First-principles data

intermetallic RuCo$_7$ (space group P$\bar{6}$m2)
functional: r2SCAN
density: 9.560 g/cc
average nearest-neighbor distance: 2.484 Å
lattice parameter a: 5.024 Å
lattice parameter c: 4.082 Å
Ru-site bond length averaged over the 12 nearest neighbours: 2.517 Å

OsAg$_2$CuO$_4$ (osmium silver copper oxide) (space group P2/m)
functional: r2SCAN
density: 8.749 g/cc
average nearest-neighbor distance: 2.032 Å
lattice parameter a: 5.628 Å
cell parameter along the b axis: 2.787 Å
lattice parameter c: 6.934 Å
lattice angle β of the conventional cell: 111.4 degrees